First-principles data

Compound  Symmetry  System  Theory  Remark  Result
Mg₂BN₂F  P6̄m2, hexagonal  -  r2SCAN+rVV10  -  shear modulus 29 GPa; Young's modulus E 79 GPa
EuSc₄O₆  Cmcm, orthorhombic  -  r2SCAN  -  maximum on-site magnetic moment 6.59 μB; net magnetization 0.00 T; abs(P(E_F)) 0.00 %; ferromagnetic stabilization energy relative to the lowest competing magnetic order -4 meV per magnetic atom
Ac₄Ga₂AsN₅  C2/c, monoclinic  -  r2SCAN+rVV10  -  incompressibility 100 GPa
(001) ZrCo₂Ge₂ surface  I4/mmm, tetragonal  -  RPBE  -  RPBE E_ads(N₂, molecular) -0.46 eV
(111) TaPt₅Si surface  P4/mmm, tetragonal  -  r2SCAN  -  surface energy γ 1.71 J/m2
Sc₃SbO₇  C222₁, orthorhombic  -  r2SCAN  -  ρ 4.84 g/cm3; formation energy with respect to competing phases 58 meV per atom; cohesive energy E_c 6.23 eV per atom
orthorhombic perovskite CaCrO₃  -  -  r2SCAN+U  -  cell volume per atom 10.5 Å³ per atom
BaNiO₂  Cmcm, orthorhombic  -  r2SCAN+rVV10  -  shear modulus 35 GPa; Young's modulus E 93 GPa
Cs₂SnF₄  Cmcm, orthorhombic  -  r2SCAN  -  formation energy from the elements -2.75 eV per atom
PdW2N3  P-6m2  -  PBEsol  -  cell volume per atom 10.9 Å³ per atom
Rb₂PtP₂  Cmcm, orthorhombic  -  HSE06  -  calculated E_gap 1.42 eV
ordered PdIn₀.₅Al₀.₅  P4/mmm, tetragonal  temperature: 1200  PET-MAD  -  thermal expansion anisotropy (α_max − α_min along the cell axes) from 300 K to 1200 K in MD with a universal potential 16.1 ×10⁻⁶ K⁻¹
W12Po2Se11S11  P3  -  r2SCAN with spin-orbit coupling  -  r²SCAN spin-splitting energy ΔE at the VBM 0.000 meV; coefficient of the k-linear term in the valence-band-edge spin splitting calculated with r2SCAN 0.00 eV Å; relative weight of the Rashba component in the r2SCAN valence-band-edge spin texture 0.00 %; conduction-band-edge spin splitting calculated with r²SCAN 0.000 meV; r²SCAN linear spin-splitting constant α_CBM 0.03 eV Å
NiTh₂S₄  P2₁, monoclinic  -  r2SCANh  -  total magnetic moment per atom 0.00 μ_B/atom
Ni₁₅CuSb₄  P4/mmm, tetragonal  -  r2SCAN  -  shear modulus 80 GPa; Young's modulus E 210 GPa
(111̄) Sr₂₉La₂O₃₂ surface  C2/m, monoclinic  -  r2SCAN  may be polar  surface energy γ 0.99 J/m2